First-principles data

DFT (r2SCAN) predicts that NbC (Fm-3m, no. 225) has a lattice constant a of 4.482 Å and an energy of formation (against diamond) of -0.69 eV per atom. Experiment gives NbC (Fm-3m) a = 4.462 Å (cubic, X-ray diffraction).

HSE06 on r²SCAN+rVV10 geometries predicts that non-polar orthorhombic (Pbcn) HfO2 (clamped to the polar phase's (011) plane at +2% biaxial strain, in its own lowest orientation) (remark: not checked against measurements) has an energy relative to the polar Pca21 film of 29.3 meV per formula unit.